Computed values

tetragonal (P42/nmc) ZrO2 with Ba on 3.12% of the cation sites and compensating vacancies on 1.56% of the O sites, clamped to the polar phase's (111) plane at +3% biaxial strain, in its own lowest orientation, one quasi-random Zr31BaO63 cell; r²SCAN (remark: the same calculation in r2SCAN+rVV10 missed its lab check; the tetragonal cell is distorted, and is tetragonal only on average; linear only in small fields); mean static permittivity (at fixed strain) 26.6; static permittivity normal to the film (at fixed strain, with its fourfold axis at about 55° to the film's normal) 25.9; lowest principal static permittivity (at fixed strain) 20.6; middle principal static permittivity (at fixed strain) 26.8; highest principal static permittivity (at fixed strain) 32.4
N-doped Pca2₁ HfO2 with N substituting on 3.12% of the anion sublattice and compensating O vacancies on 1.56% of O sites, film orientation: (111), biaxial strain: 0%, cell: Hf32O61N2; r²SCAN+rVV10 (remark: not checked against measurements); mean static permittivity (at fixed strain) 20.9; static permittivity normal to the film (at fixed strain) 20.8; mean optical permittivity 4.80; static permittivity along the long axis a (at fixed strain) 18.9; static permittivity along b (at fixed strain) 22.0; static permittivity along the polar axis c (at fixed strain) 21.7
polar orthorhombic (Pca21) Hf0.5Zr0.5O2 with Sr on 3.12% of the cation sites and compensating vacancies on 1.56% of the O sites, (111) film at -1% biaxial strain, one quasi-random Zr16Hf15SrO63 cell; r²SCAN (remark: not checked against measurements); mean static permittivity (at fixed strain) 23.2; static permittivity normal to the film (at fixed strain) 24.3; mean optical permittivity 4.82; static permittivity along the long axis a (at fixed strain) 20.2; static permittivity along b (at fixed strain) 24.4; static permittivity along the polar axis c (at fixed strain) 25.0
polar orthorhombic (Pca21) HfO2 with Ce on 12.5% of the cation sites, with the dopants filling adjacent cation planes in turn, normal to the polar phase's c axis, stress-free, Hf28Ce4O64 cell; LDA; mean static permittivity (at fixed strain) 24.1; static permittivity along the long axis a (at fixed strain) 21.5; static permittivity along b (at fixed strain) 25.5; static permittivity along the polar axis c (at fixed strain) 25.4
rutile TiO2, (001) film strained 25% of the way to the lattice of RhO2, space group P42/mnm, the ideal rutile cell's axes a ≤ b, single domain at 0 K and fixed strain; PBEsol (remark: the same calculation in r2SCAN+rVV10 missed its lab check; functionals disagree over twofold along one direction; undoped rutile TiO2 comes out much too soft); mean static permittivity 482; static permittivity normal to the film 820; static permittivity along a 313; static permittivity along b 313; static permittivity along c 820
polar orthorhombic (Pca21) HfO2 with Y on 6.25% of the cation sites and compensating vacancies on 1.56% of the O sites, (111) film at -3% biaxial strain, one quasi-random Hf30Y2O63 cell; r²SCAN+rVV10 (remark: not checked against measurements); mean static permittivity (at fixed strain) 20.2; static permittivity normal to the film (at fixed strain) 21.6; mean optical permittivity 4.69; static permittivity along the long axis a (at fixed strain) 17.6; static permittivity along b (at fixed strain) 20.9; static permittivity along the polar axis c (at fixed strain) 22.2
rutile TiO2 with 2 La_Ti and 1 V_O per 8-f.u. cell, pseudomorphic (101) film on SnO2, lowest-energy arrangement identified, space group P1, parent rutile axes, single-domain constant-strain response at 0 K; r²SCAN+rVV10 with PBEsol's Born charges and ε∞ (remark: this method missed its lab check; the rutile cell is probably only metastable; the rutile cell is partly reconstructed; for one orientation of the dopants; undoped rutile TiO2 comes out much too soft); mean static permittivity 23.2; static permittivity normal to the film 29.9; static permittivity along a 22.0; static permittivity along b 20.3; static permittivity along c 27.1
tetragonal (P42/nmc) HfO2 with Y on 12.5% of the cation sites and F on 6.25% of the anion sites, stress-free, one quasi-random Hf28Y4O60F4 cell; r²SCAN (remark: the same calculation in r2SCAN+rVV10 missed its lab check; the tetragonal cell is distorted, and is tetragonal only on average; linear only in small fields); mean static permittivity (at fixed strain) 33.1; lowest principal static permittivity (at fixed strain) 24.9; middle principal static permittivity (at fixed strain) 28.6; highest principal static permittivity (at fixed strain) 45.9
La,Ta-codoped polar orthorhombic HfO2 (Pca2₁) with 6.25% La and 6.25% Ta on the cation sites, (001) film, 0% epitaxial strain, one Hf28La2Ta2O64 SQS supercell; LDA (remark: not checked against measurements); mean static permittivity (at fixed strain) 22.9; static permittivity normal to the film (at fixed strain) 22.8; mean optical permittivity 5.23; static permittivity along the long axis a (at fixed strain) 20.4; static permittivity along b (at fixed strain) 25.6; static permittivity along the polar axis c (at fixed strain) 22.8
P21/c ZrO2 with 3.12% of the cations replaced by Sr and 6.25% by Ta, no applied stress, one SQS realization with cell contents Zr29Ta2SrO64; r²SCAN+rVV10; mean static permittivity (at fixed strain) 20.5; lowest principal static permittivity (at fixed strain) 16.4; middle principal static permittivity (at fixed strain) 21.7; highest principal static permittivity (at fixed strain) 23.4
P42/nmc tetragonal ZrO2, Tb on 6.25% of cation sites, compensating O vacancies on 1.56% of O sites, no applied stress, one SQS realization with cell contents Zr30Tb2O63; PBEsol (remark: the same calculation in r2SCAN+rVV10 missed its lab check); mean static permittivity (at fixed strain) 43.6; lowest principal static permittivity (at fixed strain) 22.8; middle principal static permittivity (at fixed strain) 52.8; highest principal static permittivity (at fixed strain) 55.2
germanium-doped ZrO2, monoclinic P21/c polymorph, 6.25% cation-site doping, Zr30Ge2O64 SQS supercell, one configuration, matched to the polar phase's (001) plane at +3% biaxial strain, own lowest-energy orientation; r²SCAN (remark: not checked against measurements); mean static permittivity (at fixed strain) 20.0; static permittivity normal to the film (at fixed strain, with its long axis in the film's plane and its twofold axis in the film's plane) 21.8; mean optical permittivity 4.79; lowest principal static permittivity (at fixed strain) 16.9; middle principal static permittivity (at fixed strain) 20.9; highest principal static permittivity (at fixed strain) 22.0
rutile TiO2 with 2 In for Ti and 2 Cl for O in 8 formula units, lowest arrangement found, stress-free, space group Imma, the ideal rutile cell's axes a ≤ b, single domain at 0 K and fixed strain; r²SCAN+rVV10 with PBEsol's Born charges and ε∞ (remark: this method missed its lab check; undoped rutile TiO2 comes out much too soft); mean static permittivity 102; static permittivity along a 137; static permittivity along b 137; static permittivity along c 33.3
monoclinic HfO2, space group P21/c, doped with scandium (6.25% of cation sites) and containing 1.56% compensating oxygen vacancies, Hf30Sc2O63 SQS supercell, one configuration, matched to the polar phase's (111) plane at +1% biaxial strain, own lowest-energy orientation; PBEsol (remark: not checked against measurements); mean static permittivity (at fixed strain) 18.9; static permittivity normal to the film (at fixed strain, with its long axis at about 55° to the film's normal, its twofold axis at about 55° to the film's normal and the normal within its obtuse angle) 20.0; mean optical permittivity 5.10; lowest principal static permittivity (at fixed strain) 16.3; middle principal static permittivity (at fixed strain) 19.8; highest principal static permittivity (at fixed strain) 20.7
monoclinic Hf0.5Zr0.5O2, space group P21/c, doped with lutetium (12.5% of cation sites) and containing 3.12% compensating oxygen vacancies, no applied stress, one SQS realization with cell contents Hf14Zr14Lu4O62; LDA; mean static permittivity (at fixed strain) 17.4; lowest principal static permittivity (at fixed strain) 14.8; middle principal static permittivity (at fixed strain) 17.9; highest principal static permittivity (at fixed strain) 19.5
hafnium-alloyed rutile TiO2 containing 6 Hf in place of Ti per 8 formula units, single SQS, relaxed to zero stress, space group Cm, ideal rutile axes a ≤ b, single domain, 0 K, constant strain; r²SCAN+rVV10 with PBEsol's Born charges and ε∞ (remark: this method missed its lab check; the cell is polar, so this may be a frozen ferroelectric's response; undoped rutile TiO2 comes out much too soft); mean static permittivity 36.2; static permittivity along a 36.1; static permittivity along b 36.1; static permittivity along c 36.5
Ga/Nb co-doped tetragonal ZrO2 (P42/nmc) with 6.25% Ga and 6.25% Nb on the cation sites, no applied stress, one SQS realization with cell contents Zr28Ga2Nb2O64; LDA (remark: the same calculation in r2SCAN+rVV10 missed its lab check; the cell is held, and may deform if free); mean static permittivity (at fixed strain) 44.9; lowest principal static permittivity (at fixed strain) 19.6; middle principal static permittivity (at fixed strain) 52.4; highest principal static permittivity (at fixed strain) 62.6
monoclinic HfO2, space group P21/c, doped with gadolinium (12.5% of cation sites) and containing 3.12% compensating oxygen vacancies, Hf28Gd4O62 SQS supercell, one configuration, matched to the polar phase's (001) plane at -2% biaxial strain, own lowest-energy orientation; PBEsol (remark: not checked against measurements); mean static permittivity (at fixed strain) 17.5; static permittivity normal to the film (at fixed strain, with its long axis along the film's normal and its twofold axis in the film's plane) 15.6; mean optical permittivity 4.89; lowest principal static permittivity (at fixed strain) 15.3; middle principal static permittivity (at fixed strain) 18.1; highest principal static permittivity (at fixed strain) 19.0
perovskite-type CaTiO3 in which hafnium replaces 1 of the titanium atoms in 8 formula units, stress-free, space group P1, pseudocubic axes a ≤ b ≤ c, single domain at 0 K and fixed strain; PBEsol (remark: the same calculation in r2SCAN+rVV10 missed its lab check; functionals disagree on how polar it is; the cell is polar, so this may be a frozen ferroelectric's response; r2SCAN+rVV10 overestimates undoped CaTiO3's permittivity); mean static permittivity 137; static permittivity along a 156; static permittivity along b 132; static permittivity along c 122
monoclinic ZrO2, space group P21/c, doped with samarium (6.25% of cation sites) and containing 1.56% compensating oxygen vacancies, no applied stress, one SQS realization with cell contents Zr30Sm2O63; LDA; mean static permittivity (at fixed strain) 19.2; lowest principal static permittivity (at fixed strain) 16.2; middle principal static permittivity (at fixed strain) 19.8; highest principal static permittivity (at fixed strain) 21.7
monoclinic (P21/c) Hf0.5Zr0.5O2 with Tm on 18.8% of the cation sites and compensating vacancies on 4.69% of the O sites, stress-free, one quasi-random Hf13Zr13Tm6O61 cell; LDA; mean static permittivity (at fixed strain) 17.3; lowest principal static permittivity (at fixed strain) 15.4; middle principal static permittivity (at fixed strain) 17.7; highest principal static permittivity (at fixed strain) 18.9
Al,Ge-codoped polar orthorhombic (Pca2_1) ZrO2 with Al on 6.25% and Ge on 3.12% of the cation sites and compensating vacancies on 1.56% of the O sites, no applied stress, one SQS realization with cell contents Zr29Al2GeO63; r²SCAN+rVV10 (remark: the polar phase is strongly distorted); mean static permittivity (at fixed strain) 31.0; static permittivity along the long axis a (at fixed strain) 20.1; static permittivity along b (at fixed strain) 29.3; static permittivity along the polar axis c (at fixed strain) 43.5
monoclinic (P21/c) ZrO2 with Si on 6.25% of the cation sites, stress-free, one quasi-random Zr30Si2O64 cell; HSE06; mean static permittivity (at fixed strain) 18.4; lowest principal static permittivity (at fixed strain) 16.0; middle principal static permittivity (at fixed strain) 18.8; highest principal static permittivity (at fixed strain) 20.6
vacancy-compensated Al-doped Pca2₁ Hf0.5Zr0.5O2, Al on 6.25% of cation sites and vacancies on 1.56% of O sites, (111) film, +1% epitaxial strain, one Hf15Zr15Al2O63 SQS supercell; LDA (remark: not checked against measurements); mean static permittivity (at fixed strain) 25.6; static permittivity normal to the film (at fixed strain) 27.0; mean optical permittivity 5.21; static permittivity along the long axis a (at fixed strain) 20.8; static permittivity along b (at fixed strain) 26.4; static permittivity along the polar axis c (at fixed strain) 29.7
Gd,Sc-codoped polar orthorhombic (Pca2_1) Hf0.5Zr0.5O2 with Gd on 6.25% and Sc on 6.25% of the cation sites and compensating vacancies on 3.12% of the O sites, no applied stress, one SQS realization with cell contents Hf14Zr14Gd2Sc2O62; r²SCAN (remark: the polar phase is strongly distorted); mean static permittivity (at fixed strain) 26.9; static permittivity along the long axis a (at fixed strain) 21.3; static permittivity along b (at fixed strain) 27.4; static permittivity along the polar axis c (at fixed strain) 32.1
Sn-doped t-HfO2 (P42/nmc, 6.25% Sn on cation sites), Hf30Sn2O64 SQS supercell, one configuration, matched to the polar phase's (111) plane at 0% biaxial strain, own lowest-energy orientation; LDA (remark: the same calculation in r2SCAN+rVV10 missed its lab check); mean static permittivity (at fixed strain) 59.3; static permittivity normal to the film (at fixed strain, with its fourfold axis at about 55° to the film's normal) 65.0; lowest principal static permittivity (at fixed strain) 18.4; middle principal static permittivity (at fixed strain) 70.9; highest principal static permittivity (at fixed strain) 88.6
HfO2 in the monoclinic P21/c phase, V substituting on 3.12% of cation sites and N on 1.56% of anion sites, no applied stress, one SQS realization with cell contents Hf31VO63N; PBEsol; mean static permittivity (at fixed strain) 18.9; lowest principal static permittivity (at fixed strain) 15.8; middle principal static permittivity (at fixed strain) 20.0; highest principal static permittivity (at fixed strain) 20.9
P42/nmc tetragonal Hf0.5Zr0.5O2, La on 6.25% of cation sites, compensating O vacancies on 1.56% of O sites, Hf15Zr15La2O63 SQS supercell, one configuration, matched to the polar phase's (111) plane at -1% biaxial strain, own lowest-energy orientation; LDA (remark: the same calculation in r2SCAN+rVV10 missed its lab check; the tetragonal cell is distorted, and is tetragonal only on average); mean static permittivity (at fixed strain) 36.6; static permittivity normal to the film (at fixed strain, with its fourfold axis at about 55° to the film's normal) 42.9; lowest principal static permittivity (at fixed strain) 24.6; middle principal static permittivity (at fixed strain) 36.6; highest principal static permittivity (at fixed strain) 48.5
LaAlO3 in its perovskite form, (001) film at +1% biaxial strain, space group Imma, pseudocubic axes a ≤ b, single domain at 0 K and fixed strain; r²SCAN+rVV10 with PBEsol's Born charges and ε∞ (remark: not checked against measurements); mean static permittivity 27.4; static permittivity normal to the film 24.9; static permittivity along a 28.7; static permittivity along b 28.7; static permittivity along c 24.9
vacancy-compensated Ca-doped Pca2₁ HfO2, Ca on 3.12% of cation sites and vacancies on 1.56% of O sites, (001) film, 0% epitaxial strain, one Hf31CaO63 SQS supercell; r²SCAN+rVV10 (remark: not checked against measurements); mean static permittivity (at fixed strain) 20.8; static permittivity normal to the film (at fixed strain) 21.7; mean optical permittivity 4.67; static permittivity along the long axis a (at fixed strain) 18.7; static permittivity along b (at fixed strain) 22.1; static permittivity along the polar axis c (at fixed strain) 21.7
tetragonal P42/nmc phase of ZrO2 with 6.25% Si on cation sites, the dopants filling neighbouring cation planes one after another, planes normal to the polar phase's b axis, Zr30Si2O64 supercell, zero stress; PBEsol (remark: the same calculation in r2SCAN+rVV10 missed its lab check); mean static permittivity (at fixed strain) 37.0; lowest principal static permittivity (at fixed strain) 24.7; middle principal static permittivity (at fixed strain) 39.1; highest principal static permittivity (at fixed strain) 47.4
rutile TiO2 with 2 Lu_Ti and 1 V_O per 16-f.u. cell, configuration: lowest energy found, geometry: stress-free, space group: P1, axes: ideal rutile with a ≤ b, single domain, 0 K, fixed strain; LDA (remark: the same calculation in r2SCAN+rVV10 missed its lab check; the rutile cell can't hold a distortion that may lower it; a very soft mode makes the permittivity uncertain along one axis; the cell is polar, so this may be a frozen ferroelectric's response; undoped rutile TiO2 comes out much too soft); mean static permittivity 122; static permittivity along a 65.0; static permittivity along b 68.7; static permittivity along c 232